Simulation summary

When a Zn atom (neighbours O at 1.92, 1.95 and 1.97 Å; H at 1.71 Å; nearest metal In at 2.90 Å; 1.71 Å from the defect) at interstitial H (charge -1; as H on metal; nearest metals Zn at 1.7 Å, In at 1.9 Å, Ga at 2.9 Å, In at 3.1 Å and Ga at 3.5 Å) in amorphous phase of InGaZnO4 (270 K/ps quench) is calculated with HSE06 on r2SCAN geometries (remark: such values missed their lab check; a learned potential made the glass; usually not the lowest form at this charge; includes a lasting rearrangement of the glass), the ⁶⁷Zn quadrupole coupling C_Q (eQV_zz/h) is 14.7 MHz and the quadrupolar asymmetry is 0.53.